Crystal & Symmetry & System & Functional & Remark & Result & experiment \\
\hline
GaAl$_4$Sb$_5$ & I$\bar{4}$m2 & (100) surface plane, film thickness 6.5 Å & DFT-HSE06 & - & computed direct band gap 1.011 eV & Al0.8Ga0.2Sb (alloy, F-43m): band gap 1.49 eV (300 K, cast ingot, p-type 8.6e17 to 2.8e18 cm-3, optical) \\
BiAs$_3$S$_6$ & P2$_1$/m & freestanding sheet, 1-layer-thick film & HSE06+D3 & - & computed direct band gap 1.629 eV & - \\
K$_2$HgSnSe$_4$ & I$\bar{4}$2m & - & DFT-HSE06 & - & computed direct band gap 2.447 eV & - \\
MgCd$_2$Zn$_2$S$_5$ & Cm & (010) surface plane, film thickness 7.9 Å & r2SCAN+D4 & - & computed direct band gap 2.744 eV & - \\
YMoN$_3$ & P2$_1$/m & (110) surface plane, film thickness 8.9 Å & mBEEF & - & computed direct band gap 1.728 eV & - \\
Na$_2$InGaSe$_4$ & I$\bar{4}$ & (100) surface plane, film thickness 16.8 Å & HSEsol & - & computed direct band gap 2.266 eV & - \\
CaZnPH & P63mc & (11-20) surface, 4.0 Å film & HISS & - & computed direct band gap 3.275 eV & - \\
PtTe & P4$_2$/mmc & - & HISS & doubtful & computed direct band gap 1.838 eV & - \\
YScIn$_2$N$_4$ & P4mm & - & DFT-HSE06 & - & computed direct band gap 1.709 eV; hole effective mass (harmonic mean over directions) 0.668 m_e & - \\
MgPb$_4$S$_2$Se$_3$ & R3m & (11$\bar{2}$0) surface plane, film thickness 6.2 Å & DFT-HSE06 & doubtful: the cells may differ in a second way, such as a distortion that only some of them made, so their differences needn't come from the stated change & computed direct band gap 1.213 eV & - \\
InAl$_2$NP$_2$ & Imm2 & (100) surface plane, film thickness 3.8 Å & DFT-r2SCAN & - & computed direct band gap 2.950 eV & - \\
Cd$_3$Zn$_2$Se$_2$Te$_3$ & R3m & (11$\bar{2}$0) surface plane, film thickness 8.7 Å & DFT-HSE06 & - & computed direct band gap 2.241 eV & - \\